{"formula": "Nb2TiSi2C5", "sg": "P3m1, no. 156", "xc": "PET-MAD-S 1.6 (machine-learned potential)", "enthalpy of formation [eV atom⁻¹]": -0.2}
{"formula": "IrAsO4", "sg": "I41md", "xc": "WC", "remark": "doubtful: it includes the strain energy of another functional's geometry", "enthalpy of formation [eV atom⁻¹]": -0.9}
{"formula": "LiY2Si2", "sg": "P4/mbm, no. 127", "xc": "PET-OMAD-S (machine-learned potential)", "enthalpy of formation [eV atom⁻¹]": -0.7}
{"formula": "Y2O2S", "sg": "C2/c, no. 15", "xc": "DFT-PBEsol", "enthalpy of formation [eV atom⁻¹]": -3.2}
{"formula": "LaBiScAlO6", "sg": "R3", "xc": "DFT-PBEsol", "enthalpy of formation [eV atom⁻¹]": -2.9}
{"formula": "Na2FrAsSe4", "sg": "I-42m, no. 121", "xc": "DFT-PBEsol", "enthalpy of formation [eV atom⁻¹]": -0.7}
{"formula": "RbBa2O6At", "sg": "R-3", "xc": "DFT (r2SCAN)", "enthalpy of formation [eV atom⁻¹]": -1.8}
{"formula": "LiAgGa2S4", "sg": "I-4", "xc": "PBEsol+D3(BJ)", "remark": "doubtful: it includes the strain energy of another functional's geometry", "enthalpy of formation [eV atom⁻¹]": -0.8}
{"formula": "Nb3ZrO6", "sg": "R-3, no. 148", "xc": "AM05", "remark": "doubtful: it includes the strain energy of another functional's geometry", "enthalpy of formation [eV atom⁻¹]": -2.7}
{"formula": "SbPO5", "sg": "P4/nmm, no. 129", "xc": "DFT (r2SCAN)", "enthalpy of formation [eV atom⁻¹]": -1.9}
{"formula": "ZrSnI6", "sg": "R-3, no. 148", "xc": "DFT-PBEsol", "enthalpy of formation [eV atom⁻¹]": -1.0}
{"formula": "Sn2YLa", "sg": "P4/mmm, no. 123", "xc": "DFT-PBEsol", "enthalpy of formation [eV atom⁻¹]": -0.7}
{"formula": "AuNbTiMn", "sg": "P4mm, no. 99", "xc": "AM05", "remark": "doubtful: it includes the strain energy of another functional's geometry", "enthalpy of formation [eV atom⁻¹]": -0.1}
{"formula": "Cr2MnS4", "sg": "P-1, no. 2", "xc": "hybrid DFT (HSE06)", "remark": "doubtful", "enthalpy of formation [eV atom⁻¹]": -1.1}
{"formula": "Mo3STe5", "sg": "P3m1, no. 156", "xc": "vdW-DF3-opt2", "enthalpy of formation [eV atom⁻¹]": -0.2}
{"formula": "AlCu2BaS4", "sg": "I-42m, no. 121", "xc": "DFT (r2SCAN)", "enthalpy of formation [eV atom⁻¹]": -1.1}
{"formula": "Sn5Si7", "sg": "Cm, no. 8", "xc": "hybrid DFT (HSE06)", "enthalpy of formation [eV atom⁻¹]": 0.2}
{"formula": "CdPbS2", "sg": "R-3m, no. 166", "xc": "WC", "enthalpy of formation [eV atom⁻¹]": -0.6}
{"formula": "HfTi2C", "sg": "P6_3/mmc, no. 194", "xc": "OFR2", "enthalpy of formation [eV atom⁻¹]": -0.5}
{"formula": "LaBaS2F", "sg": "P4/nmm, no. 129", "xc": "PET-MAD-S 1.6 (machine-learned potential)", "enthalpy of formation [eV atom⁻¹]": -3.0}
{"formula": "LaFeNiSi2", "sg": "I-4m2", "xc": "MACE-MPA-0 (machine-learned potential)", "enthalpy of formation [eV atom⁻¹]": -0.7}
{"formula": "stannite ZnAg2SiSe4", "xc": "DFT-PBEsol", "enthalpy of formation [eV atom⁻¹]": -0.3}
{"formula": "Zn4YAl", "sg": "P6/mmm, no. 191", "xc": "AM05", "enthalpy of formation [eV atom⁻¹]": -0.3}
{"formula": "Pd2NiTi2", "sg": "Cm, no. 8", "xc": "PET-OMat-S (machine-learned potential)", "enthalpy of formation [eV atom⁻¹]": -0.5}
{"formula": "ordered YHf0.75Zr0.25Bi", "sg": "C2/m, no. 12", "xc": "optB88-vdW", "remark": "doubtful: it includes the strain energy of another functional's geometry", "enthalpy of formation [eV atom⁻¹]": -0.5}
{"formula": "Ag3Ir", "sg": "Pm-3m, no. 221", "xc": "hybrid DFT (HSE06)", "remark": "doubtful: it includes the strain energy of another functional's geometry", "enthalpy of formation [eV atom⁻¹]": 0.5}
{"formula": "PtCuMoTa", "sg": "Pmmm, no. 47", "xc": "MACE-MPA-0 (machine-learned potential)", "enthalpy of formation [eV atom⁻¹]": -0.2}
{"formula": "Al6PAs5", "sg": "P-4m2, no. 115", "xc": "r2SCAN+rVV10", "remark": "doubtful: it includes the strain energy of another functional's geometry", "enthalpy of formation [eV atom⁻¹]": -0.6}
{"formula": "Ca4Sr2TeSe5", "sg": "C2/m, no. 12", "xc": "hybrid DFT (HSE06)", "enthalpy of formation [eV atom⁻¹]": -2.2}
{"formula": "In2CoY", "sg": "Cmcm, no. 63", "xc": "DFT (r2SCAN)", "enthalpy of formation [eV atom⁻¹]": -0.3}
{"formula": "Hg2Pb2Te3Se", "sg": "Fmm2", "xc": "SCAN", "remark": "doubtful: it includes the strain energy of another functional's geometry", "enthalpy of formation [eV atom⁻¹]": -0.1}
{"formula": "MoWN2", "sg": "P-6m2", "xc": "DFT (r2SCAN)", "enthalpy of formation [eV atom⁻¹]": 0.0}